1. trigonal bismuth gallium telluride (Bi₂Ga₂Te₅) (P3̄m1): rev-vdW-DF2 net moment 0.00 μB per atom